Simulation summary

K2PbZrTe4 (P2/m), neutral Pb vacancy, 32-atom cell, from the pure elements / DFT-PBEsol (remark: doubtful) / defect formation energy: 2.34 eV
rhombohedral ordered In0.5Ga0.5P (R3m, #160), neutral phosphorus on the indium site (P_{In}) (site 1 of 4), 48-site supercell, all Δμ = 0 relative to the elemental phases / DFT (LDA) (remark: doubtful: it includes the strain energy of another functional's geometry) / defect formation energy: 2.06 eV
triclinic ordered GeS0.375Se0.625 (P1, #1), neutral oxygen at an interstitial site (O_{i}), 32-site supercell, all Δμ = 0 relative to the elemental phases / MACE-MPA-0 (machine-learned potential) (remark: doubtful: it includes the strain energy of another functional's geometry) / defect formation energy: -0.45 eV
trigonal Y3ZnGa2 (P-3m1, #164), neutral yttrium on the zinc site (Y_{Zn}), 36-site supercell, all Δμ = 0 relative to the elemental phases / r2SCAN+rVV10 / defect formation energy: 1.64 eV
PtSiSb (Pbca), neutral Si vacancy, 24-atom cell, from the pure elements / DFT-r2SCAN / defect formation energy: 2.20 eV
trigonal Y3CuGa2Al3 (P31m, #157), neutral vacant aluminum site (Va_{Al}), 27-site supercell, all Δμ = 0 relative to the elemental phases / DFT-HSE06 (remark: doubtful: it includes the strain energy of another functional's geometry) / defect formation energy: 1.81 eV
tetragonal Ca4Sb2S (I-42d, #122), neutral vacant sulfur site (Va_{S}), 28-site supercell, all Δμ = 0 relative to the elemental phases / DFT-PBEsol / defect formation energy: 4.33 eV
orthorhombic Y4PtAl3 (Pmm2, #25), neutral vacant yttrium site (Va_{Y}) (next to 6 Al and 1 Pt), 32-site supercell, all Δμ = 0 relative to the elemental phases / DFT-HSE06 (remark: doubtful: it includes the strain energy of another functional's geometry) / defect formation energy: 2.86 eV
trigonal Sc3Sb2S (P-3m1, #164), neutral vacant sulfur site (Va_{S}), 24-site supercell, all Δμ = 0 relative to the elemental phases / DFT-r2SCAN / defect formation energy: 4.88 eV
orthorhombic FePt6Ni5 (Cmmm, #65), neutral vacant platinum site (Va_{Pt}) (next to 2 Fe, 6 Ni and 4 Pt), 36-site supercell, all Δμ = 0 relative to the elemental phases / DFT-r2SCAN / defect formation energy: 1.75 eV
tetragonal Sr2MgRh4Ge3 (P-4m2, #115), neutral vacant germanium site (Va_{Ge}) (5-fold site), 30-site supercell, all Δμ = 0 relative to the elemental phases / r2SCAN+SOC (remark: doubtful: it includes the strain energy of another functional's geometry) / defect formation energy: 3.28 eV
tetragonal Ca5SbP2 (I4/mcm, #140), neutral antimony on the calcium site (Sb_{Ca}) (3-fold site), 32-site supercell, all Δμ = 0 relative to the elemental phases / DFT-PBEsol / defect formation energy: 1.85 eV